DFT results

formula; space group; system; method; result
cubic Cd3BeTe4; P-43m; -; Boltzmann equation in r2SCAN; "share of the lattice thermal conductivity that is tunnelling between modes at 300 K by the Boltzmann equation in r2SCAN 1.99 %; ratio of the best direction's lattice thermal conductivity to the worst's at 300 K by the Boltzmann equation in r2SCAN 1.00; lattice thermal conductivity in its worst direction at 300 K by the Boltzmann equation in r2SCAN 4.71 W/(m K); mean width of the phonons, as a share of their frequency, at 300 K by the Boltzmann equation in r2SCAN 1.20 %; mean lattice thermal conductivity in r2SCAN at 300 K 4.71 W/(m K)"
monoclinic hexaindium heptasulfide(10-2) surface; P2_1/m; -; DFT (r2SCAN); surface energy 0.28 J/m²
rock-salt calcium telluride; Fm-3m; -; DFT (r2SCAN); net magnetic moment 0.00 μB per atom
trigonal Ca2Al2Se5; P-3m1; -; r2SCAN+rVV10; net magnetic moment 0.00 μB per atom
cubic thallium tantalum selenide; I-43m; -; r2SCAN+rVV10; volume 30.5 Å³ per atom
Ag3Bi4O12; Im-3; (100) surface; r2SCAN+rVV10; surface energy 0.93 J/m²
tetragonal ScTi2Cu4; I4/mmm; -; phonons alone in r2SCAN, at 300 K; "mean free path of electrons at 300 K in r2SCAN, with any correction for spin-orbit coupling 5.8 nm; phonon-limited resistivity at 300 K 25.01 μΩ cm"
YFe2Al10; Cmcm; -; DFT-LDA; "shear modulus 75 GPa; Young's modulus 186 GPa"